Task: estimate the r²SCAN result for an H on metal at interstitial H (charge -1) in amorphous InGaZnO4 of low density (5.53 g/cm³) (remark: such values missed their lab check, which had only other elements; a learned potential made the glass; some sites include a lasting rearrangement of the glass; most sites probably have a lower form).
Answer: ²H C_Q magnitude (mean of 31 sites) 0.057 MHz, ²H nuclear quadrupole coupling constant C_Q (absolute value, minimum over 31 sites) 0.028 MHz, ²H quadrupole coupling e²qQ/h (C_Q), largest magnitude among 31 sites 0.086 MHz, SD (1σ) of abs(C_Q) for ²H over 31 sites 0.016 MHz, size of the quadrupole coupling C_Q of ²H (mean over the 3 sites where it's bonded to 1 Ga) 0.082 MHz and size of the quadrupole coupling C_Q of ²H (mean over the 3 sites where it's bonded to 1 Ga and 1 Zn) 0.069 MHz